Simulation summary

formula & system & method & remark & result \\
\hline
amorphous SiO$_2$ surface with an OH density of 4.1 nm⁻² & reaction [C4H9O3P]H* + MoOCl4 → [C4H9O3P]MoOCl3* + HCl at a full inhibitor layer of butylphosphonic acid (bound by BuPO3H2 + OH* → PC4H10O3* + H2O; 3.4 per nm²), less one molecule per cell,, surface cell area 1.45 nm², p = 10 Pa & transition-state theory on optB88-vdW//r2SCAN+rVV10 & not checked against measurements; a chelated product may be lower; from a constrained structure, not a true saddle; one patch of a glass that a learned potential made; the products lie above the transition state; the slab has a lower form; with estimated vibrations & log₁₀ of the net reaction rate per surface site (s⁻¹) at 250 °C, side reactions ignored -3.7; log₁₀ of the net reaction rate per surface site (s⁻¹) at 400 °C, side reactions ignored -1.0; log₁₀ of the net reaction rate per surface site (s⁻¹) at 550 °C, side reactions ignored -0.3 \\
clean Ru(0001) & reaction Ta(NMe2)5 → C10H29N5Ta* + H* (by C-H scission; Ta(NMe2)5 = pentakis(dimethylamido)tantalum), surface cell area 1.01 nm², p = 10 Pa & transition-state theory on optB88-vdW//r2SCAN+rVV10 & r2SCAN+rVV10 missed its lab check on sticking probabilities; with estimated vibrations & log₁₀ of the net reaction rate per surface site (s⁻¹) at 150 °C, side reactions ignored 4.1; log₁₀ of the net reaction rate per surface site (s⁻¹) at 250 °C, side reactions ignored 4.1; log₁₀ of the net reaction rate per surface site (s⁻¹) at 350 °C, side reactions ignored 4.0; log₁₀ of the net reaction rate per surface site (s⁻¹) at 450 °C, side reactions ignored 3.7 \\
amorphous HfO$_2$ surface with an OH density of 6.7 nm⁻² & reaction [C6H5S]* + HfCp(NMe2)3 → NMe2* + [C6H5S]Hf(C5H5)(NMe2)2 (HfCp(NMe2)3 = (cyclopentadienyl)tris(dimethylamido)hafnium) at a full inhibitor layer of benzenethiol (bound by PhSH + OH* → C6H5S* + H2O; 4.2 per nm²), less one molecule per cell,, surface cell area 1.19 nm², p = 10 Pa & transition-state theory on rev-vdW-DF2//r2SCAN+rVV10 & not checked against measurements; from a constrained structure, not a true saddle; one patch of a glass that a learned potential made; with estimated vibrations & log₁₀ of the net reaction rate per surface site (s⁻¹) at 150 °C, side reactions ignored -19.1; log₁₀ of the net reaction rate per surface site (s⁻¹) at 250 °C, side reactions ignored -16.8; log₁₀ of the net reaction rate per surface site (s⁻¹) at 350 °C, side reactions ignored -15.2 \\
amorphous Si$_3$N$_4$, surface groups: 4.3 NH$_2$/nm² + 4.3 NH/nm² & reaction N-[C2H6ClSi]* + Hf(NMe2)4 → N-Hf(NMe2)3* + [C2H6ClSi]NMe2 (Hf(NMe2)4 = tetrakis(dimethylamido)hafnium) at a full inhibitor layer of dichlorodimethylsilane (bound by SiMe2Cl2 + H* → SiC2H6Cl* + HCl; 2.6 per nm²), surface cell area 1.16 nm², p = 10 Pa & transition-state theory on rev-vdW-DF2//r2SCAN+rVV10 & not checked against measurements; from a constrained structure, not a true saddle; its edge-sharing tetrahedra may be unusually reactive; one patch of a glass that a learned potential made; the final products' energy is unknown; the slab has a lower form; with estimated vibrations & log₁₀ of the net reaction rate per surface site (s⁻¹) at 150 °C, side reactions ignored -55.6; log₁₀ of the net reaction rate per surface site (s⁻¹) at 250 °C, side reactions ignored -46.3; log₁₀ of the net reaction rate per surface site (s⁻¹) at 350 °C, side reactions ignored -39.9 \\
clean W(110) & reaction MoCp2H2 → MoH(C5H5)2* + H* (MoCp2H2 = bis(cyclopentadienyl)dihydridomolybdenum) at a full inhibitor layer of (dimethylamino)trimethylsilane (bound by SiMe3(NMe2) → SiC5H14N* + ½ H2; 2.0 per nm²), surface cell area 1.48 nm², p = 10 Pa & transition-state theory on rev-vdW-DF2//r2SCAN+rVV10 & not checked against measurements; from a constrained structure, not a true saddle; the inhibitors move aside, over an unknown barrier; the top may be a constrained point on the way into the layer; with estimated vibrations & log₁₀ of the net reaction rate per surface site (s⁻¹) at 150 °C, side reactions ignored -8.7; log₁₀ of the net reaction rate per surface site (s⁻¹) at 250 °C, side reactions ignored -7.2; log₁₀ of the net reaction rate per surface site (s⁻¹) at 350 °C, side reactions ignored -6.2 \\
amorphous Al$_2$O$_3$ surface with an OH density of 7.2 nm⁻² & reaction O-H* + HfCp2Cl2 → O-Hf(C5H5)Cl2* + CpH (HfCp2Cl2 = dichlorobis(cyclopentadienyl)hafnium), surface cell area 1.11 nm², p = 10 Pa & transition-state theory on HSE06-D3(BJ)//r2SCAN+rVV10 & r2SCAN+rVV10 missed its lab check on sticking probabilities; one patch of a glass that a learned potential made; the slab has a lower form; with estimated vibrations & log₁₀ of the net reaction rate per surface site (s⁻¹) at 150 °C, side reactions ignored 1.2; log₁₀ of the net reaction rate per surface site (s⁻¹) at 250 °C, side reactions ignored 2.5; log₁₀ of the net reaction rate per surface site (s⁻¹) at 350 °C, side reactions ignored 1.8; log₁₀ of the net reaction rate per surface site (s⁻¹) at 450 °C, side reactions ignored 1.2 \\
pristine (100) surface of TiN & reaction MoO2Cl2 → MoO2Cl* + Cl* at a full inhibitor layer of HCOOH (bound by HCOOH → CHO2* + ½ H2; 5.6 per nm²), less one molecule per cell,, surface cell area 1.78 nm², p = 10 Pa & transition-state theory on optB88-vdW//r2SCAN+rVV10 & not checked against measurements; from a constrained structure, not a true saddle; the product can fall back, so it assumes a further step that takes 1 s; with estimated vibrations & log₁₀ of the net reaction rate per surface site (s⁻¹) at 250 °C, side reactions ignored 0.9; log₁₀ of the net reaction rate per surface site (s⁻¹) at 400 °C, side reactions ignored -0.2; log₁₀ of the net reaction rate per surface site (s⁻¹) at 550 °C, side reactions ignored -2.7 \\